Simulation summary

optB86b-vdW predicts that BaCaOsO6 [P3] has an energy of mixing from Ca2OsO6 and Ba2OsO6 in the P-3 structure of 39.81 meV/atom.